crystal; system; functional; remark; result
amorphous SiO2 with 4.1 Si-CH3 per nm²; "C atom (bonded to 2 H, O and C; one of 4 alike) of intact adsorbed Hf(OEt)4, coverage 0.34 per nm²"; HSE06 ΔSCF on r2SCAN+rVV10 geometries; "not checked against measurements; one small patch, and a learned potential made the glass"; core-level C 1s binding-energy shift (relative to C bonded to 2 H, O and C in gaseous Hf(OEt)4) -0.94 eV
aminated monoclinic HfO₂(001) with 3.8 × 10¹⁴ cm⁻² bridging NH₂ and 3.8 × 10¹⁴ cm⁻² bridging OH; "C atom (in C6H18HfN3; bonded to 3 H and N; one of 6 alike) of the adsorbed product of the step N-H* + Hf(NMe2)4 → N-Hf(NMe2)3* + HNMe2, adsorbed at a surface density of 0.95 × 10¹⁴ per cm²"; r2SCAN ΔSCF on r2SCAN+rVV10 geometries; "not checked against measurements; the surface is metastable, as it has a lower form; the product may have lower forms"; "core-level C 1s binding-energy shift (relative to C bonded to 3 H and N in gaseous Hf(NMe2)4, a mean over 8 such atoms) -1.16 eV; initial-state part of the C 1s shift (relative to C bonded to 3 H and N in gaseous Hf(NMe2)4, a mean over 8 such atoms) -0.01 eV; final-state (screening) part of the C 1s shift (relative to C bonded to 3 H and N in gaseous Hf(NMe2)4, a mean over 8 such atoms) -1.15 eV"